Calculated properties

Crystal & Symmetry & Case & Method & Remark & Result \\
\hline
tetragonal TaMo$_2$CrN$_2$ & P4mm, No. 99 & - & OFR2 & - & average DOS within approximately ±0.4 eV of the Fermi level 0.408 states/eV per atom; spin polarization ratio near the Fermi energy 15.95 %; largest atomic spin magnetic moment 2.344 Bohr magnetons \\
cubic Co$_{21}$B$_6$Ge$_2$ & Fm$\bar{3}$m, No. 225 & - & r2SCAN & - & average DOS within approximately ±0.4 eV of the Fermi level 0.868 states/eV per atom; spin polarization ratio near the Fermi energy -55.65 %; largest atomic spin magnetic moment 1.960 Bohr magnetons \\
monoclinic TaNb$_2$MoGe$_8$ & Pm, No. 6 & substitutional Ga impurity at the Ge site (site 1 of 8), 1 of 16 replaced & vdW-DF2 & - & average DOS within approximately ±0.4 eV of the Fermi level 0.581 states/eV per atom \\
tetragonal Nb$_2$Ge & I4/mcm, No. 140 & - & r2SCAN+SOC & - & average DOS within approximately ±0.4 eV of the Fermi level 0.664 states/eV per atom \\
hexagonal Sc$_3$GeN$_2$ & P6$_3$/mmc, No. 194 & - & MS-B86bl & - & average DOS within approximately ±0.4 eV of the Fermi level 0.218 states/eV per atom \\
tetragonal TaSiGe$_2$ & P$\bar{4}$m2, No. 115 & - & WC & - & average DOS within approximately ±0.4 eV of the Fermi level 0.730 states/eV per atom \\
monoclinic SnZr$_2$MoS$_8$ & C2/m, No. 12 & neutral vacancy on the S sublattice (next to 1 Sn and 2 Zr), 24-atom simulation cell & r2SCAN & - & average DOS within approximately ±0.4 eV of the Fermi level 0.372 states/eV per atom \\
tetragonal LaY$_2$In$_9$ & P4/mmm, No. 123 & substitutional Sn impurity at the In site (site 3 of 4), 1 of 18 replaced & r2SCAN+SOC & - & average DOS within approximately ±0.4 eV of the Fermi level 0.427 states/eV per atom \\
tetragonal Cu$_2$ZnAsS$_4$ & I$\bar{4}$2m, No. 121 & - & TM & - & average DOS within approximately ±0.4 eV of the Fermi level 0.321 states/eV per atom \\
Hf3Rh2CuGaAl2 & Cm & Ge substituting for Al, 1 in 6 & r2SCAN & doubtful: the average over energy may be far from the value at the Fermi level itself, and can even change the other way & average DOS within approximately ±0.4 eV of the Fermi level 0.320 states/eV per atom \\
orthorhombic Pd$_6$Au$_5$Al & Immm, No. 71 & - & BEEF-vdW & - & average DOS within approximately ±0.4 eV of the Fermi level 0.375 states/eV per atom \\
trigonal Ag$_3$O & P$\bar{3}$1m, No. 162 & - & HSEsol & - & average DOS within approximately ±0.4 eV of the Fermi level 0.080 states/eV per atom \\
cubic YZrMo$_4$ & F$\bar{4}$3m, No. 216 & substitutional Nb impurity at the Zr site, 1 of 4 replaced & HISS+SOC & - & average DOS within approximately ±0.4 eV of the Fermi level 0.627 states/eV per atom \\
tetragonal Nb$_8$NiPt$_3$ & I4mm, No. 107 & - & HISS & - & average DOS within approximately ±0.4 eV of the Fermi level 0.637 states/eV per atom; mixing enthalpy with respect to P4/nmm Nb$_2$Pt and P4/nmm Nb$_2$Ni -2.519 meV/atom \\
tetragonal LaGa$_6$Al & P4/mmm, No. 123 & - & WC & - & average DOS within approximately ±0.4 eV of the Fermi level 0.348 states/eV per atom \\
Nb3SnS6 & P6322 & Ta substituting for Nb (site 2 of 2), 1 in 12 & HISS & - & average DOS within approximately ±0.4 eV of the Fermi level 0.254 states/eV per atom \\
trigonal ZrNb$_2$WN$_4$ & P3m1, No. 156 & substitutional Hf impurity at the Nb site (site 1 of 2), 1 of 8 replaced & HSE06 & - & average DOS within approximately ±0.4 eV of the Fermi level 0.254 states/eV per atom \\
tetragonal Ta$_3$Cr & P4/mmm, No. 123 & neutral B interstitial, 32-atom simulation cell & PBEsol & - & average DOS within approximately ±0.4 eV of the Fermi level 1.028 states/eV per atom \\
trigonal MgCrF$_6$ & P312, No. 149 & neutral Cr self-interstitial, 24-atom simulation cell & PBEsol & - & average DOS within approximately ±0.4 eV of the Fermi level 0.053 states/eV per atom; spin polarization ratio near the Fermi energy 99.71 %; net spin magnetisation per cell 12 Bohr magnetons; largest atomic spin magnetic moment 2.582 Bohr magnetons \\
cubic Zr$_4$Ni$_7$Ge$_6$ & Im$\bar{3}$m, No. 229 & neutral vacancy on the Zr sublattice, 34-atom simulation cell & optB86b-vdW & - & average DOS within approximately ±0.4 eV of the Fermi level 0.704 states/eV per atom \\
triclinic CuTe$_2$Se$_2$ & P$\bar{1}$, No. 2 & neutral H interstitial, 30-atom simulation cell & HSE06 & - & average DOS within approximately ±0.4 eV of the Fermi level 0.266 states/eV per atom \\
tetragonal VPdNi$_6$ & P4/mmm, No. 123 & - & optPBE-vdW & - & average DOS within approximately ±0.4 eV of the Fermi level 1.387 states/eV per atom; largest atomic spin magnetic moment 0.000 Bohr magnetons \\
tetragonal Mg$_9$In$_2$Sn & P4/mmm, No. 123 & - & GAM & - & average DOS within approximately ±0.4 eV of the Fermi level 0.405 states/eV per atom \\
triclinic Sn$_2$Ge$_5$ & P1, No. 1 & neutral vacancy on the Sn sublattice (site 2 of 4), 28-atom simulation cell & r2SCAN & - & average DOS within approximately ±0.4 eV of the Fermi level 0.244 states/eV per atom \\
SrLiAgAlSe4 & C2, No. 5 & - & r2SCAN & - & average DOS within approximately ±0.4 eV of the Fermi level 0.323 states/eV per atom \\
tetragonal MgPd$_4$In$_3$ & I4/mmm, No. 139 & neutral vacancy on the Mg sublattice, 32-atom simulation cell & HSE06 & - & average DOS within approximately ±0.4 eV of the Fermi level 0.302 states/eV per atom \\
orthorhombic GdPd$_2$Si & Pnma, No. 62 & - & PBEsol & - & average DOS within approximately ±0.4 eV of the Fermi level 0.502 states/eV per atom; spin polarization ratio near the Fermi energy -11.93 %; isotropic shear modulus μ (Hill approximation) 52.49 GPa; Young's modulus E in the Hill approximation 139.6 GPa; largest atomic spin magnetic moment 6.998 Bohr magnetons; Poisson's ratio ν$_H$ in the Hill approximation 0.330 \\
orthorhombic Ir$_2$Si & Pnma, No. 62 & substitutional Pt impurity at the Ir site (site 1 of 2), 1 of 16 replaced & PBEsol & - & average DOS within approximately ±0.4 eV of the Fermi level 0.494 states/eV per atom \\
orthorhombic WMo$_4$Ge$_{10}$ & Fmmm, No. 69 & substitutional As impurity at the Ge site (next to 5 Ge, 2 Mo and 3 W), 1 of 30 replaced & r2SCAN & - & average DOS within approximately ±0.4 eV of the Fermi level 0.218 states/eV per atom \\
Ir3Co & Pmmm & - & LDA & - & average DOS within approximately ±0.4 eV of the Fermi level 1.174 states/eV per atom; spin polarization ratio near the Fermi energy -5.04 %; largest atomic spin magnetic moment 0.970 Bohr magnetons \\
tetragonal Mg$_3$HfNi$_4$ & P4/mmm, No. 123 & - & LDA & - & average DOS within approximately ±0.4 eV of the Fermi level 0.601 states/eV per atom \\
tetragonal Ti$_2$V$_2$GeSi & P4mm, No. 99 & substitutional Mo impurity at the vanadium site, 1 of 8 replaced & r2SCAN & - & average DOS within approximately ±0.4 eV of the Fermi level 0.535 states/eV per atom \\